DFT results

rev-vdW-DF2 with spin-orbit coupling gives MoSe2 (4 layers, stacking AbA/BaB/AbA/BaB) (atomic planes listed from the bottom, A/B/C for anions and a/b/c for cations) (remark: not checked against measurements) a layer-projected weight of the conduction band minimum (CBM) on layer 1 from the bottom of 14 %, a layer-projected weight of the conduction band minimum (CBM) on layer 2 from the bottom of 36 %, a layer-projected weight of the conduction band minimum (CBM) on layer 3 from the bottom of 36 % and a layer-projected weight of the conduction band minimum (CBM) on layer 4 from the bottom of 14 %.
rev-vdW-DF2 with spin-orbit coupling gives a 4-layer stack of InSe in AbbA CaaC AccA CaaC stacking (atomic planes listed from the bottom, A/B/C for anions and a/b/c for cations) (remark: not checked against measurements) a layer-projected weight of the conduction band minimum (CBM) on layer 1 from the bottom of 25 %, a layer-projected weight of the conduction band minimum (CBM) on layer 2 from the bottom of 27 %, a layer-projected weight of the conduction band minimum (CBM) on layer 3 from the bottom of 26 % and a layer-projected weight of the conduction band minimum (CBM) on layer 4 from the bottom of 22 %.
r²SCAN+rVV10 predicts that a 4-layer stack of MoS2 in AbA CaC AbA BaB stacking (sites lettered from the bottom, anions in capitals) (remark: not checked against measurements) has a layer-projected weight of the conduction band minimum (CBM) on layer 1 from the bottom of 0.00 %, a layer-projected weight of the conduction band minimum (CBM) on layer 2 from the bottom of 100 %, a layer-projected weight of the conduction band minimum (CBM) on layer 3 from the bottom of 0.00 % and a layer-projected weight of the conduction band minimum (CBM) on layer 4 from the bottom of 0.00 %.
rev-vdW-DF2 with spin-orbit coupling predicts that a 4-monolayer WS2 film with an AbA BaB AcA CaC layer arrangement (atomic planes listed from the bottom, A/B/C for anions and a/b/c for cations) (remark: not checked against measurements) has a layer-projected weight of the conduction band minimum (CBM) on layer 1 from the bottom of 12 %, a layer-projected weight of the conduction band minimum (CBM) on layer 2 from the bottom of 52 %, a layer-projected weight of the conduction band minimum (CBM) on layer 3 from the bottom of 30 % and a layer-projected weight of the conduction band minimum (CBM) on layer 4 from the bottom of 6 %.
r²SCAN+rVV10 gives a 4-layer stack of H-MoTe2 in AbA CaC AcA CbC stacking (atomic planes listed from the bottom, A/B/C for anions and a/b/c for cations) (remark: not checked against measurements) a layer-projected weight of the conduction band minimum (CBM) on layer 1 from the bottom of 10 %, a layer-projected weight of the conduction band minimum (CBM) on layer 2 from the bottom of 40 %, a layer-projected weight of the conduction band minimum (CBM) on layer 3 from the bottom of 40 % and a layer-projected weight of the conduction band minimum (CBM) on layer 4 from the bottom of 10 %.